Computed values

Ta₂Co₃NiSi₄ (space group P-4m2), constrained to the Hf₂Co₃NiSi₄ lattice; HSE06; calculated band gap: 0.00 eV
SrLaZn₂Si₂ (space group P-3m1); N12; calculated band gap: 0.00 eV
dimolybdenum trisulfide (space group P2₁/m), +1.5% [010] uniaxial strain; r2SCAN; length of lattice vector a: 6.126 Å; unit-cell parameter b: 3.254 Å; unit-cell parameter c: 8.659 Å; volumetric mass density: 5.685 g cm⁻³; mean nearest-neighbour (NN) spacing: 2.383 Å; minimum distance from S to its nearest neighbors: 2.321 Å; vs observed: unstrained Mo2S3 (P21/m): density = 5.91 g/cm³ (288 K)
PbSnCdSe₃ (space group I4mm); PBEsol; average volume per atom: 25.9 Å³ per atom
HfZr₃STe₇ (space group P3m1); r2SCAN+D3(BJ); formation energy from the elements: -1.14 eV per atom
NiAl₄ (space group P3₁21); SevenNet-l3i5 (machine-learned potential); formation energy from the elements: -0.31 eV per atom
V2FeIr3 (space group Cmmm); PBEsol+SOC (remark: doubtful); near-Fermi-level density of states (DOS, window half-width ≈ 0.2 eV): 0.768 states/eV per atom; largest local spin magnetic moment μ_spin: 1.888 μB; largest single-atom μ_orb (magnitude): 0.044 μB
Ga₅N₂PAs₂ (space group R3m); PET-MAD-S 1.6 (machine-learned potential); average volume per atom: 17.4 Å³ per atom
CsCuF6 (space group R-3); HSE06 (remark: doubtful: the cell may not be fully relaxed); calculated lowest direct band-gap energy E_dir: 2.977 eV
RuSn₂ (space group Fm-3m); HSE12s; c44: 30.18 GPa; isotropic Poisson ratio (VRH): 0.385; polycrystalline longitudinal sound velocity: 4.327 km/s; transverse sound velocity vt of the polycrystalline aggregate: 1.868 km/s; ΘD (elastic): 228.9 K
RbLiTeBr₄Cl₂ (space group C2); DD-r2SCANH; calculated lowest direct band-gap energy E_dir: 4.363 eV
Cu9Cd2Ge (space group P4/mmm); PBEsol; formation energy from the elements: 0.03 eV per atom